Simulation summary

When an O atom (bonded to 1 In and 2 Ga; 2.70 Å from the defect) at an O vacancy holding one H (charge +1; as H on metal; the missing O was bonded to 2 In and 2 Ga; nearest metals Ga at 1.9 Å, In at 2.3 Å, Ga at 2.5 Å, In at 2.8 Å and Ga at 3.6 Å) in amorphous 2:3:1 indium-gallium-zinc oxide is calculated with DFT (r2SCAN) (remark: not checked against measurements; a learned potential made the glass; without the cell's charged background, about 0.2 eV higher per unit of positive charge; with the core hole its sign may differ), the O 1s binding energy shift in the initial-state approximation, relative to the O mean in the pristine film is 0.48 eV and the change in the atom's initial-state O 1s binding energy on introducing the defect is 0.11 eV.
When an O atom (bonded to 2 Ga and 1 Zn; 3.79 Å from the defect) at an O vacancy (charge +2; the missing O was bonded to 1 In, 1 Ga and 1 Zn; nearest metals Ga at 2.4 Å, Zn at 2.6 Å, In at 2.6 Å, Ga at 2.8 Å and Ga at 2.9 Å) in amorphous 1:4:1 indium-gallium-zinc oxide is calculated with DFT (r2SCAN) (remark: not checked against measurements; a learned potential made the glass; without the cell's charged background, about 0.2 eV higher per unit of positive charge; with the core hole its sign may differ), the O 1s binding energy shift in the initial-state approximation, relative to the O mean in the pristine film is 0.03 eV and the change in the atom's initial-state O 1s binding energy on introducing the defect is 0.24 eV.
When an O atom (bonded to 1 In, 1 Ga and 1 Zn; 3.84 Å from the defect) at an O vacancy with one H 3.5 Å away (charge -1; as H on metal; the missing O was bonded to 1 In, 1 Ga and 1 Zn; the metals nearest to the vacant site are Zn at 1.7 Å, In at 1.9 Å, In at 2.4 Å, Zn at 3.3 Å and In at 3.4 Å) in amorphous 2:1:2 indium-gallium-zinc oxide is calculated with DFT (r2SCAN) (remark: not checked against measurements; a learned potential made the glass; it may ionize in a larger cell; metals trap two of the electrons, and in HSE06 such forms are almost never as stable as charge +1; without the cell's charged background, about 0.2 eV higher per unit of positive charge; with the core hole its sign may differ), the O 1s binding energy shift in the initial-state approximation, relative to the O mean in the pristine film is -0.30 eV and the change in the atom's initial-state O 1s binding energy on introducing the defect is 0.01 eV.
When an O atom (bonded to 2 In and 1 Ga; 3.78 Å from the defect) at an O vacancy (charge 0; the missing O was bonded to 2 In and 2 Ga; nearest metals In at 1.8 Å, Ga at 1.8 Å, In at 2.1 Å, Ga at 2.3 Å and Ga at 3.7 Å) in amorphous indium-gallium oxide (2:1 In:Ga) is calculated with DFT (r2SCAN) (remark: not checked against measurements; a learned potential made the glass; with the core hole its sign may differ), the O 1s binding energy shift in the initial-state approximation, relative to the O mean in the pristine film is -0.35 eV and the change in the atom's initial-state O 1s binding energy on introducing the defect is -0.23 eV.
When an O atom (bonded to 3 In; 1.79 Å from the defect) at interstitial H (charge +1; as a hydroxyl; nearest metals In at 2.6 Å, In at 2.7 Å, In at 2.8 Å, In at 2.9 Å and In at 3.1 Å) in amorphous indium-zinc oxide (5:1 In:Zn) is calculated with DFT (r2SCAN) (remark: not checked against measurements; a learned potential made the glass; without the cell's charged background, about 0.2 eV higher per unit of positive charge; with the core hole its sign may differ), the O 1s binding energy shift in the initial-state approximation, relative to the O mean in the pristine film is -0.27 eV and the change in the atom's initial-state O 1s binding energy on introducing the defect is 0.26 eV.
When an O atom (bonded to 3 Zn; to 1 In and 3 Zn without the defect; 3.37 Å from the defect) at an O vacancy (charge 0; the missing O was bonded to 1 Ga and 3 Zn; nearest metals Ga at 1.4 Å, Zn at 1.7 Å, Zn at 1.7 Å, Zn at 2.3 Å and Zn at 3.3 Å) in amorphous 1:1:2 indium-gallium-zinc oxide is calculated with DFT (r2SCAN) (remark: not checked against measurements; a learned potential made the glass; with the core hole its sign may differ), the O 1s binding energy shift in the initial-state approximation, relative to the O mean in the pristine film is -0.39 eV and the change in the atom's initial-state O 1s binding energy on introducing the defect is -0.11 eV.
When an O atom (bonded to 1 In, 1 Ga and 2 Zn; 2.97 Å from the defect) at an O vacancy with one H 2.3 Å away (charge -1; as H on metal; the missing O was bonded to 1 Ga and 3 Zn; the metals nearest to the vacant site are Ga at 1.5 Å, Zn at 1.7 Å, Zn at 1.7 Å, Zn at 2.6 Å and In at 3.4 Å) in amorphous 1:3:6 indium-gallium-zinc oxide is calculated with DFT (r2SCAN) (remark: not checked against measurements; a learned potential made the glass; metals trap two of the electrons, and in HSE06 such forms are almost never as stable as charge +1; without the cell's charged background, about 0.2 eV higher per unit of positive charge; with the core hole its sign may differ), the O 1s binding energy shift in the initial-state approximation, relative to the O mean in the pristine film is 0.14 eV and the change in the atom's initial-state O 1s binding energy on introducing the defect is 0.04 eV.
We ran DFT (r2SCAN) on an O atom (bonded to 1 In and 2 Ga; 2.93 Å from the defect) at an O vacancy (charge +2; the missing O was bonded to 1 In and 2 Ga; nearest metals In at 2.4 Å, Ga at 2.5 Å, Ga at 2.6 Å, Ga at 2.8 Å and Ga at 3.2 Å) in amorphous indium-gallium oxide (1:2 In:Ga) (remark: not checked against measurements; a learned potential made the glass; includes a lasting rearrangement of the glass; without the cell's charged background, about 0.2 eV higher per unit of positive charge; with the core hole its sign may differ) and found that its O 1s binding energy shift in the initial-state approximation, relative to the O mean in the pristine film is 0.35 eV and its change in the atom's initial-state O 1s binding energy on introducing the defect is 0.03 eV.
When an O atom (neighbours Zn at 2.08 Å (which has 4 O), In at 2.15 Å (6 O), In at 2.18 Å (6 O), In at 2.23 Å (6 O); 2.7 Å from the defect) at an O vacancy (charge +2; the missing O was bonded to 1 Ga and 3 Zn; nearest metals Zn at 2.4 Å, Zn at 2.5 Å, Zn at 2.6 Å, Ga at 2.7 Å and In at 3.1 Å) in amorphous 3:2:1 indium-gallium-zinc oxide is calculated with DFT (r2SCAN) (remark: not checked against measurements; a learned potential made the glass; without the cell's charged background, about 0.2 eV higher per unit of positive charge; with the core hole its sign may differ), the O 1s binding energy shift in the initial-state approximation, relative to the O mean in the pristine film is 0.13 eV and the change in the atom's initial-state O 1s binding energy on introducing the defect is 0.35 eV.
When an O atom (bonded to 1 In, 2 Ga and 1 Zn; 3.25 Å from the defect) at interstitial H (charge +1; as a hydroxyl; nearest metals In at 2.5 Å, In at 2.6 Å, Ga at 2.6 Å, Zn at 2.7 Å and In at 2.7 Å) in amorphous 2:1:3 indium-gallium-zinc oxide is calculated with DFT (r2SCAN) (remark: not checked against measurements; a learned potential made the glass; without the cell's charged background, about 0.2 eV higher per unit of positive charge; with the core hole its sign may differ), the O 1s binding energy shift in the initial-state approximation, relative to the O mean in the pristine film is 0.66 eV and the change in the atom's initial-state O 1s binding energy on introducing the defect is -0.01 eV.
When an O atom (bonded to 2 Ga and 2 Zn; 2.87 Å from the defect) at interstitial H (charge +1; as a hydroxyl; nearest metals Ga at 2.4 Å, Ga at 2.5 Å, Ga at 2.9 Å, Ga at 3.0 Å and Ga at 3.0 Å) in amorphous gallium-zinc oxide (5:1 Ga:Zn) is calculated with DFT (r2SCAN) (remark: not checked against measurements; a learned potential made the glass; without the cell's charged background, about 0.2 eV higher per unit of positive charge; with the core hole its sign may differ), the O 1s binding energy shift in the initial-state approximation, relative to the O mean in the pristine film is 0.47 eV and the change in the atom's initial-state O 1s binding energy on introducing the defect is 0.11 eV.
When an O atom (bonded to 1 In, 1 Ga and 1 Zn; 2.85 Å from the defect) at an O vacancy holding one H (charge +1; as H on metal; the missing O was bonded to 2 In and 1 Ga; nearest metals In at 1.9 Å, In at 2.1 Å, Ga at 2.8 Å, Zn at 3.3 Å and Ga at 3.4 Å) in amorphous 1:3:2 indium-gallium-zinc oxide is calculated with DFT (r2SCAN) (remark: not checked against measurements; a learned potential made the glass; without the cell's charged background, about 0.2 eV higher per unit of positive charge; with the core hole its sign may differ), the O 1s binding energy shift in the initial-state approximation, relative to the O mean in the pristine film is 0.07 eV and the change in the atom's initial-state O 1s binding energy on introducing the defect is 0.12 eV.
When an O atom (bonded to 3 In and 1 Zn; 3.72 Å from the defect) at interstitial H (charge +1; as a hydroxyl; nearest metals Ga at 2.5 Å, In at 2.6 Å, In at 2.6 Å, In at 2.9 Å and In at 3.1 Å) in amorphous In-Ga-Zn oxide (In:Ga:Zn = 5:1:3) is calculated with DFT (r2SCAN) (remark: not checked against measurements; a learned potential made the glass; without the cell's charged background, about 0.2 eV higher per unit of positive charge; with the core hole its sign may differ), the O 1s binding energy shift in the initial-state approximation, relative to the O mean in the pristine film is 0.82 eV and the change in the atom's initial-state O 1s binding energy on introducing the defect is 0.14 eV.
When an O atom (bonded to 4 In; 2.34 Å from the defect) at interstitial H (charge -1; as a hydroxyl; nearest metals In at 2.6 Å, In at 2.7 Å, In at 2.8 Å, In at 2.8 Å and In at 2.9 Å) in amorphous form of In2O3 is calculated with DFT (r2SCAN) (remark: not checked against measurements; a learned potential made the glass; metals trap two of the electrons, and in HSE06 such forms are almost never as stable as charge +1; includes a lasting rearrangement of the glass; without the cell's charged background, about 0.2 eV higher per unit of positive charge; with the core hole its sign may differ), the O 1s binding energy shift in the initial-state approximation, relative to the O mean in the pristine film is -0.11 eV and the change in the atom's initial-state O 1s binding energy on introducing the defect is -0.18 eV.
When an O atom (bonded to 2 In and 2 Zn; 3.27 Å from the defect) at an O vacancy (charge +2; the missing O was bonded to 2 Ga and 2 Zn; nearest metals Ga at 2.1 Å, Zn at 2.2 Å, Zn at 2.3 Å, Ga at 2.4 Å and In at 3.4 Å) in amorphous InGaZnO4 (cooled at 3 K/ps) is calculated with DFT (r2SCAN) (remark: not checked against measurements; a learned potential made the glass; without the cell's charged background, about 0.2 eV higher per unit of positive charge; with the core hole its sign may differ), the O 1s binding energy shift in the initial-state approximation, relative to the O mean in the pristine film is -0.08 eV and the change in the atom's initial-state O 1s binding energy on introducing the defect is 0.17 eV.
We ran DFT (r2SCAN) on an O atom (bonded to 5 In; 3.56 Å from the defect) at an O vacancy (charge 0; the missing O was bonded to 3 In and 1 Ga; nearest metals Ga at 1.6 Å, In at 2.1 Å, In at 2.3 Å, In at 2.6 Å and In at 3.2 Å) in amorphous indium-gallium oxide (1:1 In:Ga) (remark: not checked against measurements; a learned potential made the glass; with the core hole its sign may differ) and found that its O 1s binding energy shift in the initial-state approximation, relative to the O mean in the pristine film is 0.16 eV and its change in the atom's initial-state O 1s binding energy on introducing the defect is -0.04 eV.
We ran DFT (r2SCAN) on an O atom (bonded to 1 Ga and 2 Zn; 3.02 Å from the defect) at an O vacancy holding one H (charge +1; as H on metal; the missing O was bonded to 2 Ga and 1 Zn; nearest metals Ga at 1.8 Å, Zn at 2.0 Å, Ga at 2.8 Å, Ga at 3.5 Å and Ga at 3.6 Å) in amorphous gallium-zinc oxide (1:1 Ga:Zn) (remark: not checked against measurements; a learned potential made the glass; without the cell's charged background, about 0.2 eV higher per unit of positive charge; with the core hole its sign may differ) and found that its O 1s binding energy shift in the initial-state approximation, relative to the O mean in the pristine film is -0.18 eV and its change in the atom's initial-state O 1s binding energy on introducing the defect is 0.11 eV.
When an O atom (bonded to 2 In and 2 Zn; 2.75 Å from the defect) at an O vacancy with one H 3.4 Å away (charge -1; as H on metal; the missing O was bonded to 3 In and 1 Zn; the metals nearest to the vacant site are In at 1.7 Å, Zn at 2.0 Å, Zn at 2.2 Å, Zn at 2.7 Å and Zn at 3.0 Å) in amorphous In-Zn oxide (In:Zn = 1:3) is calculated with DFT (r2SCAN) (remark: not checked against measurements; a learned potential made the glass; it may ionize in a larger cell; metals trap two of the electrons, and in HSE06 such forms are almost never as stable as charge +1; without the cell's charged background, about 0.2 eV higher per unit of positive charge; with the core hole its sign may differ), the O 1s binding energy shift in the initial-state approximation, relative to the O mean in the pristine film is 0.28 eV and the change in the atom's initial-state O 1s binding energy on introducing the defect is 0.28 eV.
When an O atom (bonded to 2 In and 2 Zn; 3.70 Å from the defect) at interstitial H (charge -1; as a hydroxyl; nearest metals Zn at 2.3 Å, In at 2.5 Å, Zn at 2.5 Å, Zn at 2.7 Å and In at 3.0 Å) in amorphous indium-zinc oxide (1:1 In:Zn) is calculated with DFT (r2SCAN) (remark: not checked against measurements; a learned potential made the glass; it may ionize in a larger cell; metals trap two of the electrons, and in HSE06 such forms are almost never as stable as charge +1; includes a lasting rearrangement of the glass; without the cell's charged background, about 0.2 eV higher per unit of positive charge; with the core hole its sign may differ), the O 1s binding energy shift in the initial-state approximation, relative to the O mean in the pristine film is -0.08 eV and the change in the atom's initial-state O 1s binding energy on introducing the defect is 0.21 eV.
When an O atom (bonded to 1 In and 3 Zn; 3.74 Å from the defect) at an O vacancy with one H 3.7 Å away (charge -1; as H on metal; the missing O was bonded to 1 In, 1 Ga and 2 Zn; the metals nearest to the vacant site are Zn at 1.6 Å, In at 2.0 Å, In at 2.2 Å, Zn at 2.3 Å and Ga at 3.0 Å) in amorphous 4:2:3 indium-gallium-zinc oxide is calculated with DFT (r2SCAN) (remark: not checked against measurements; a learned potential made the glass; it may ionize in a larger cell; metals trap two of the electrons, and in HSE06 such forms are almost never as stable as charge +1; without the cell's charged background, about 0.2 eV higher per unit of positive charge; with the core hole its sign may differ), the O 1s binding energy shift in the initial-state approximation, relative to the O mean in the pristine film is -0.42 eV and the change in the atom's initial-state O 1s binding energy on introducing the defect is -0.02 eV.
We ran DFT (r2SCAN) on an O atom (bonded to 1 Ga and 2 Zn; 3.17 Å from the defect) at an O vacancy holding one H (charge -1; as H on metal; the missing O was bonded to 2 Ga and 2 Zn; nearest metals Zn at 1.3 Å, Ga at 1.9 Å, Ga at 2.4 Å, Zn at 2.5 Å and Zn at 2.9 Å) in amorphous In-Ga-Zn oxide (In:Ga:Zn = 1:1:4) (remark: not checked against measurements; a learned potential made the glass; metals trap two of the electrons, and in HSE06 such forms are almost never as stable as charge +1; without the cell's charged background, about 0.2 eV higher per unit of positive charge; with the core hole its sign may differ) and found that its O 1s binding energy shift in the initial-state approximation, relative to the O mean in the pristine film is 0.05 eV and its change in the atom's initial-state O 1s binding energy on introducing the defect is -0.07 eV.
We ran DFT (r2SCAN) on an O vacancy (charge +2) in amorphous indium-gallium oxide (3:1 In:Ga) (remark: not checked against measurements; a learned potential made the glass; without the cell's charged background, about 0.2 eV higher per unit of positive charge; with the core hole its sign may differ; some sites aren't minima in HSE06; some sites include a lasting rearrangement of the glass) and found that its initial-state O 1s core-electron binding energy shift (ΔCEBE) from the same atoms in the defect-free host, averaged over O within 4 Å of the defect, mean of 35 sites sampled is 0.18 eV, its initial-state O 1s ⟨EB(with defect) − EB(without defect)⟩ over the same O atoms within 4 Å of the defect (minimum of 35 sites) is -0.11 eV and its initial-state O 1s core-electron binding energy shift (ΔCEBE) from the same atoms in the defect-free host, averaged over O within 4 Å of the defect, maximum of 35 sites sampled is 0.48 eV.
When an O atom (bonded to 3 Ga; 3.09 Å from the defect) at interstitial H (charge -1; as a hydroxyl; nearest metals Ga at 2.3 Å, Ga at 2.5 Å, Ga at 2.6 Å, Ga at 2.7 Å and Ga at 2.9 Å) in amorphous indium-gallium oxide (1:5 In:Ga) is calculated with DFT (r2SCAN) (remark: not checked against measurements; a learned potential made the glass; metals trap two of the electrons, and in HSE06 such forms are almost never as stable as charge +1; includes a lasting rearrangement of the glass; without the cell's charged background, about 0.2 eV higher per unit of positive charge; with the core hole its sign may differ), the O 1s binding energy shift in the initial-state approximation, relative to the O mean in the pristine film is -0.66 eV and the change in the atom's initial-state O 1s binding energy on introducing the defect is -0.04 eV.
When an O atom (bonded to 4 Zn; 3.73 Å from the defect) at an O vacancy holding one H (charge +1; as H on metal; the missing O was bonded to 4 Zn; nearest metals Zn at 1.8 Å, Zn at 1.9 Å, Zn at 2.6 Å, Zn at 2.7 Å and Zn at 3.1 Å) in amorphous gallium-zinc oxide (1:5 Ga:Zn) is calculated with DFT (r2SCAN) (remark: not checked against measurements; a learned potential made the glass; without the cell's charged background, about 0.2 eV higher per unit of positive charge; with the core hole its sign may differ), the O 1s binding energy shift in the initial-state approximation, relative to the O mean in the pristine film is -0.77 eV and the change in the atom's initial-state O 1s binding energy on introducing the defect is -0.21 eV.